Simulation summary

HISS predicts that interstitial C near the interface of SiO₂ on the polar faces of 4H-SiC (0.5 Å into 4H-SiC from interface 1 (Si-face (0001), SiO₂/4H-SiC), 2 C + 1 Si bonds at q = +2, 1 C + 3 Si bonds at q = -2) (remark: one site in one model; a lower state of another sort isn't counted; the same calculation in HSE06 missed its lab check) has an effective correlation energy U (charge 0) of 1.35 eV. transition-state theory on r2SCAN+rVV10 gives the reaction Si-O + H2 → Si-H + H-O of one molecule with one Si-O bond in HfSiO₄ in non-crystalline form (for one 1.59 Å Si–O bond chosen for a low-energy transition state, attacked Si bonded to 4 O, leaving O bonded to 1 Si and 1 Hf with a bond angle of 103°) (remark: not checked against measurements; a learned potential made the glass; the attacked bond doesn't fully break; no tunnelling or back reaction) a log10 of the prefactor in s⁻¹ (including the zero-point term, 25 °C) of 12.1, a log10 of the prefactor in s⁻¹ (including the zero-point term, 400 °C) of 11.8 and a log10 of the prefactor in s⁻¹ (including the zero-point term, 900 °C) of 11.5. vdW-DF2 predicts that MoF₆ on unpassivated RuO₂(110) (coverage 0.85 per nm², reacted: split into MoOF4 (with O from the surface, on Ru) and 2 × F (on Ru), 2 Mo-F bonds opened) (remark: the same calculation in r2SCAN+rVV10 missed its lab check; other products may be lower) has a reactive adsorption energy from the gas (negative if exothermic) of -2.17 eV. HSE06-D3(BJ)//r2SCAN+rVV10 gives the reaction Si-H* + ZrCl4 → Si-ZrCl3* + HCl (ligand exchange on a hydrogen-ended surface) on (111)-oriented silicon with H termination (1 H per surface Si) (1.15 nm² supercell) (remark: its k-points omit Γ, so the gap may be too wide) a calculated gap of the thin slab with its surface states (before the step) of 1.85 eV, a highest occupied level of the slab (before the step, relative to vacuum) of -5.27 eV, a lowest unoccupied level of the slab (before the step, relative to vacuum) of -3.42 eV, a calculated gap of the thin slab with its surface states (at the transition state) of 1.82 eV, a calculated gap of the thin slab with its surface states (after the step, with any gaseous product gone) of 1.80 eV and a highest occupied level of the slab (after the step, with any gaseous product gone, relative to vacuum) of -5.36 eV.